Nb<sub>2</sub>Ni<sub>3</sub>Pd<sub>3</sub> in P2<sub>1</sub>/m, (001) surface, slab: large | learned potential, on a structure that it relaxed and DFT didn't | E<sub>ads</sub>(C) from an ML potential on its own relaxed geometry without DFT relaxation: 3.22 eV | E<sub>ads</sub>(O) from an ML potential on its own relaxed geometry without DFT relaxation: -0.66 eV | MLIP-predicted adsorption energy difference (C minus O) at the MLIP-optimized geometry without DFT reoptimization: 3.88 eV
NiPdIn2 in Fm-3m, (110) surface, slab: large | learned potential, on a structure that it relaxed and DFT didn't | E<sub>ads</sub>(C) from an ML potential on its own relaxed geometry without DFT relaxation: 3.59 eV | CH<sub>3</sub> adsorption energy E<sub>ads</sub> by machine-learned force field (MLFF-optimised geometry, not re-optimised with DFT): 1.09 eV | E<sub>ads</sub>(C) − E<sub>ads</sub>(CH<sub>3</sub>) (ML potential energies and geometry, not DFT-relaxed): 2.50 eV